With r2SCAN, we obtain for the CaMgS2(10-10) surface (R-3m) (6.7 Å film) (remark: doubtful: it includes the strain energy of another functional's geometry) a surface energy of 1.04 J m⁻².

With PBEsol, we obtain for the ordered Ga0.5Al0.5As(010) surface (Cm) (4.0 Å film) a surface energy of 0.62 J m⁻².

Calculations on yttrium replacing hafnium (YHf) in ordered Hf0.5Zr0.5O2 (P-4m2) (25% Y) with HSEsol yield a calculated largest energy gap near the Fermi level of 5.507 eV, a calculated highest occupied to lowest unoccupied eigenvalue gap of 0.000 eV, a M_tot per cell of 1 Bohr magnetons and a highest spin magnetic moment among all atomic sites of 0.087 Bohr magnetons.

With HSE06, we obtain for wurtzite HgS (P63mc) a calculated electronic band gap of 0.50 eV. When HgS (cinnabar (alpha), P3121) is measured, the band gap is 2.1 eV (direct).

With PBEsol, we obtain for a neutral Cd vacancy in Cs2CdPbF6 (Fm-3m) (40-atom cell, from the pure elements) a defect formation energy of 4.74 eV.

Calculations on the (11-20) surface of Cd2SeTe (P3m1) (9.1 Å film) with RPBE yield an IP of 5.52 eV.

With PET-MAD-S 1.6 (machine-learned potential), we obtain for ordered Hf0.5Zr2.5N2 (Pm) a G_Hill of 94.66 GPa, a Hill-averaged Young's modulus of 233.7 GPa, a highest zone-center phonon frequency of the computed cell of 461.3 cm-1, an alloy formation enthalpy from the R-3m parent compounds Hf3N2 and Zr3N2 of -2.305 meV/atom, a Poisson's ratio ν_H in the Hill approximation of 0.234 and a longitudinal wave velocity of the polycrystalline aggregate of 5.908 km/s.

Calculations on a (110)-oriented slab of indium monoarsenide (InAs) (about 9 Å thick, with Sb for the outermost As) with HSE06@PBE yield a calculated electronic band gap of 1.07 eV.

Calculations on a sheet of HfSn3S6Se2 with r2SCAN yield a calculated electronic band gap of 0.83 eV.

Calculations on the Mg2HgZn2Te5(11-20) surface (R3m) (9.1 Å film) with PBE yield a surface energy of 0.21 J m⁻².

With PBE0@PBE, we obtain for a freestanding sheet of ordered GeAs0.5P0.5 a calculated electronic band gap of 2.76 eV.

Calculations on In2Ga4As5N (Cm) with PBE yield an average distance from N to its 4 nearest neighbors of 2.143 Å and an average distance from As to its 4 nearest neighbors of 2.552 Å.

With PBE+D3(BJ), we obtain for a freestanding sheet of LiSbSe2 (P4/nmm) (2 layers) an energy of cleavage of 0.58 J m⁻².

With optB88-vdW, we obtain for CsK3Li2La2Cl12 (P-4m2) (remark: doubtful) an electron effective mass m* of 5.19 m_e.

Calculations on Y2InGa9N12 (P1) with PET-OMat-S (machine-learned potential) yield a G_Hill of 68.08 GPa, a Hill-averaged Young's modulus of 176.2 GPa, a highest zone-center phonon frequency of the computed cell of 679.3 cm-1, an alloy formation enthalpy from the Pm parent compounds InGa3N4 and YGa3N4 of 0.248 meV/atom, a Poisson's ratio ν_H in the Hill approximation of 0.294 and a longitudinal wave velocity of the polycrystalline aggregate of 6.377 km/s.

Calculations on W5Mo (Cmmm) with SevenNet-0 (machine-learned potential) yield an E_f of -0.01 eV/atom.